Simulation summary

According to r2SCAN+rVV10, the band of the symmetric C-H stretch of CH3 bonded to C (mixed with the antisymmetric C-H stretch of CH3 bonded to N; one mode per cell) at the reacting site after the step O-H* + (O)2Hf(NEtMe)2* → (O)3Hf(NEtMe)* + HNEtMe (earlier: Hf(NEtMe)4 binds at O-H and loses NEtMe as HNEtMe, then the grafted group loses NEtMe as HNEtMe to another O-H) on amorphous SiO2 with 4.1 OH per nm² (1.5 nm² cell) (remark: one small patch, and a learned potential made the glass; the product may have lower forms) has a bond length averaged over the stretching bonds of 1.092 Å, an interatomic force constant along the bond axis, from the Cartesian Hessian of 30.0 eV/Å² and a contribution of the assigned motion to the band of 78 %.